Calculated properties

zirconium disilicide (Cmcm, No. 63), Mn at the Si position, the lowest of the inequivalent sites by r²SCAN => QTAIM atomic charge q(Mn) 0.31 e, μ(Mn) 3.83 Bohr magnetons, Ω_rel 2.6 Å3, closest Mn-Si contact 2.58 angstrom, closest Mn-Zr contact 2.90 angstrom